We ran HSE06 on r²SCAN geometries on a Zn atom (bonded to 4 O at 1.90 to 2.08 Å) in a-InGaZnO4 (cooling rate 3 K/ps) (defect-free quenched configuration #5) (remark: such values missed their lab check; a learned potential made the glass) and found that its ⁶⁷Zn C_Q is -20.3 MHz. When the recoil ejection of Cl from the surface of Ge(111) surface with every top-layer atom capped by a single Cl (chlorine at the very top of the slab, attached through 1 Cl–Ge bond, recoiling perpendicularly outward, 0 K, 1.25 nm² cell) is calculated with r²SCAN molecular dynamics (remark: this method missed its lab check on differences between elements' cohesive energies), the threshold recoil energy is 3.89 eV and the threshold recoil energy / frozen-atom removal energy is 1.11. When SiMe3(OMe) adsorbed on bare α-Al2O3(0001) (undissociated, 0.73 molecules/nm²) is calculated with r²SCAN+rVV10 (remark: at best metastable, as a reacted form is lower in r2SCAN+rVV10), the surface distortion energy is 0.38 eV, the E(adsorbate in adsorbed geometry) − E(relaxed free adsorbate) is 0.19 eV, the interaction energy between the deformed adsorbate and the deformed surface is -2.57 eV and the non-local dispersion part of the adsorption energy is -0.42 eV. We ran r2SCAN meta-GGA on the Vac_N–F_O complex in sinoite (Si2N2O) (in the q = -2 charge state) and found that its Q_O (Bader, single atom at r = 3.1 Å from the defect centre) is -1.64 e, its Q_Si (Bader, single atom at r = 3.1 Å from the defect centre) is 3.12 e, its Q_N (Bader, single atom at r = 3.3 Å from the defect centre) is -2.32 e, its Q_Si (Bader, single atom at r = 3.3 Å from the defect centre) is 3.12 e, its Q_N (Bader, single atom at r = 3.4 Å from the defect centre) is -2.30 e and its Q_Si (Bader, single atom at r = 3.6 Å from the defect centre) is 2.10 e. When the ligand redistribution BCl3(g) + SiH2I2(g) → BCl2I(g) + SiH2ClI(g) is calculated with transition-state theory with Eckart tunneling on ωB97M-V//ωB97X-D3(BJ) (remark: not checked against measurements), the log10 of the per-collision reaction probability at 100 °C in the high-pressure limit is -23.0, the log10 of the per-collision reaction probability at 200 °C in the high-pressure limit is -19.2, the log10 of the per-collision reaction probability at 300 °C in the high-pressure limit is -16.8 and the log10 of the per-collision reaction probability at 400 °C in the high-pressure limit is -15.0. When the gas-phase dissociative electron attachment e⁻ + PtOCl2 → PtCl2 + O⁻ is calculated with r²SCAN-D4//ωB97X-D3(BJ) (remark: not checked against measurements; a ground state's spin is unsure), the 0 K thermochemical threshold energy is 1.45 eV. We ran r²SCAN-D4//ωB97X-D3(BJ) on the gas-phase dissociative ionization e⁻ + SnH(OMe) → SnH + OCH3⁺ (rearranged) + 2 e⁻ (remark: not checked against measurements) and found that its 0 K thermochemical threshold energy is 10.57 eV. When the reaction Ti(CH3CH(CH3)O)4(NH3)* → Ti(CH3CH(CH3)O)3(NH3)* + CH3CH(CH3)O* on N/Ti-terminated TiN(100) is calculated with r²SCAN+rVV10//rev-vdW-DF2 (remark: this method puts whole depositions too far uphill), the reaction energy for separately adsorbed reactants and products is 0.94 eV. When Cu2HfIn in Fm-3m (single-crystalline, (110) top surface, in-plane current with I ⟂ [1-10], specularity parameter p = 0 at all surfaces) is calculated with r²SCAN + a Boltzmann size-effect model (remark: not checked against measurements; its bulk resistivity comes from a calculation that missed its lab check), the ρ_film (5 nm, 295 K) is 20.6 micro-ohm cm, the ρ_film (10 nm, 295 K) is 17.0 micro-ohm cm and the ρ_film (20 nm, 295 K) is 14.9 micro-ohm cm. We ran r²SCAN-D4//ωB97X-D3(BJ) on gaseous WCl3Br (name: bromotrichlorotungsten) (remark: not checked against measurements) and found that its vertical IE is 8.07 eV, its adiabatic ionization energy is 7.88 eV, its vertical electron affinity (VEA) is 1.45 eV, its electron affinity E(optimized neutral) − E(optimized anion) is 2.00 eV and its anion VDE is 2.59 eV. We ran HSE06 hybrid DFT on an O atom (bonded to 1 H at 0.97 Å, 1 Zn at 1.99 Å and 2 Hf at 2.23 to 2.75 Å; bonded to the added H; 0.1 Å into the amorphous InGaZn4O7 from the interface) at an O vacancy with added 2 H (charge +2; 0.1 Å into the amorphous InGaZn4O7 from the interface) in a stack of amorphous HfO2 film on amorphous InGaZn4O7 (remark: one small model of the interface; includes a wider rearrangement of the stack) and found that its IAO-derived net atomic charge q(O) in the ground state is -0.94 e. When the reaction Sc(acac)3(g) + 6 Al(C2H5)3(g) → Al3Sc(s) + 3 Al(C2H5)2(acac)(g) + 12 C2H4(g) + 6 H2(g) (acac: acetylacetonate) is calculated with optB88-vdW//rev-vdW-DF2 (remark: this method missed its lab check, putting depositions too far uphill), the ΔE_elec of reaction is 8.75 eV, the reaction free energy ΔG(T = 200 °C, pi = 1 bar for each gas) is -1.16 eV, the reaction free energy ΔG(T = 300 °C, pi = 1 bar for each gas) is -2.88 eV and the reaction free energy ΔG(T = 400 °C, pi = 1 bar for each gas) is -4.59 eV. When the reaction C4H9S* + H2O → BuSH + OH* at a full inhibitor layer of butanethiol (bound by BuSH + OH* → C4H9S* + H2O; 3.0 per nm²) on monoclinic ZrO2(-111), hydroxylated (4.5 bridging OH per nm²) (at a gas pressure of 10 Pa, in a 1.33 nm² simulation cell) is calculated with transition-state theory on r²SCAN+rVV10 (remark: this method missed its lab check on layers' densities and losses), the activation energy for reaction out of the adsorbed state from the Arrhenius equation at 250 °C is 0.46 eV, the log10(A / s⁻¹) for the reaction from the adsorbed state at 250 °C is 12.3, the decadic logarithm of the rate coefficient in s⁻¹ for reaction out of the adsorbed state at 250 °C is 7.9, the common logarithm of the rate coefficient for the reverse process (per second) at 250 °C is 11.2, the Ea,des of the gaseous product at 250 °C (Arrhenius) is 0.92 eV and the log10 A (s⁻¹) for desorption of the gaseous product at 250 °C is 17.7. We ran PBE0-D3(BJ) on gaseous CH3N(CH3)CH2CHCH2 and found that its nearest-neighbor C-H distance is 1.080 angstrom, its d_max(C-H) is 1.11 angstrom, its shortest C-C interatomic distance is 1.320 angstrom, its longest C-C bond length is 1.49 angstrom, its nearest-neighbor C-N distance is 1.440 angstrom and its d_max(C-N) is 1.45 angstrom. We ran LAK + Boltzmann transport with a constant mean free path on covellite CuS in P63/mmc (geometry optimized at the r²SCAN level) (remark: the same calculation in r2SCAN missed its lab check; so anisotropic that a polycrystal's value can lie far from the mean) and found that its low-field Hall coefficient R0 for H ∥ a at T = 295 K is 3.92 ×10⁻¹⁰ m³/C, its 295 K low-field ordinary Hall coefficient (B along c, electrons negative, holes positive) is 6.52 ×10⁻¹⁰ m³/C and its ordinary Hall coefficient R0 in the weak-field limit at 295 K, averaged over directions (negative for electron-like carriers) is 4.79 ×10⁻¹⁰ m³/C. We ran RPBE + defect scattering theory on Hf on Al's site in Al3Hf in I4/mmm (the 4d Al site, D022 structure) (remark: not checked against measurements) and found that its direction-averaged residual resistivity per atomic percent in the dilute limit is 31.3 μΩ cm per at.%. When the reaction SiH4* → SiH3* + H* on Ni/Si-terminated NiSi(111) precovered with 1.3 (Cp) per nm² (slab area 1.54 × 10⁻¹⁴ cm² per cell) is calculated with harmonic transition-state theory on r²SCAN+rVV10//rev-vdW-DF2 (remark: the same calculation in rev-vdW-DF2 missed its lab check on clean surfaces' barriers; an adsorbed state may be short-lived; the barrier may be too low, as DFT didn't follow the whole path), the log10 k_fwd (s⁻¹) at 200 °C is 11.9, the log10 k_fwd (s⁻¹) at 300 °C is 11.6 and the log10 k_fwd (s⁻¹) at 400 °C is 11.5. When electron-impact ion-pair formation from gas-phase SnI4 giving SnI3⁺ and I⁻ is calculated with PBE0-D3(BJ)//ωB97X-D3(BJ) (remark: not checked against measurements), the 0 K thermochemical threshold energy is 7.00 eV. When the reaction CH3* → CH2* + H* on Al-terminated RuAl(100) is calculated with RPBE//rev-vdW-DF2, the activation energy (Ea) relative to the adsorbed reactant state is 2.09 eV. When the gas-phase dissociative electron attachment e⁻ + SiH3(nBu) → SiH2(nBu)⁻ + H is calculated with B2GP-PLYP-D3(BJ)//ωB97X-D3(BJ) (remark: not checked against measurements), the 0 K thermochemical threshold energy is 2.73 eV. We ran r²SCAN+rVV10 on RuO4 adsorbed on a full inhibitor layer of CF3COOH (bound by CF3COOH + NH2* → C2O2F3* + NH3; 3.4 per nm²) on amorphous Si3N4 with 4.3 NH2 and 4.3 NH per nm² (1.16 nm² cell) (remark: one patch of a glass that a learned potential made; the slab has a lower form) and found that its minimum O(molecule)–H(surface) distance is 2.17 angstrom, its h(Ru) of the precursor above the uppermost heavy atom of the unperturbed layer is -1.5 angstrom and its Q_Bader(adsorbate) is -0.04 e. When the electrode reaction [SnF(OH)4(H2O)]⁻ + 2 H⁺ + 2 e⁻ = [SnF(OH)2]⁻ + 3 H2O in water is calculated with LC-ωPBE-D3(BJ)/SMD//B3LYP-D4 with no outer waters (remark: the same calculation in ωB97M-V/SMD missed its lab check; the method's mean absolute error on like measurements is 0.44 V), the standard reduction potential vs. SHE is 0.20 V. When the gas-phase dissociative ionization e⁻ + CuFCl → CuCl + F⁺ + 2 e⁻ is calculated with B2GP-PLYP-D3(BJ)//ωB97X-D3(BJ) (remark: not checked against measurements), the 0 K thermochemical threshold energy is 20.21 eV. When hydrogen adatom on boron-precovered rhodium (111) (23.8 × 10¹⁴ B atoms/cm²) (slab area 1.01 × 10⁻¹⁴ cm² per cell) is calculated with rev-vdW-DF2 (remark: this method missed its lab check on clean surfaces; the surface itself rearranges; the layer rearranges into a lower form than its reference; the layer has a lower arrangement that the search missed), the ΔEf (vs. H2(g)) is -0.71 eV and the adsorption energy relative to that on the clean surface (positive = destabilized) is -0.19 eV.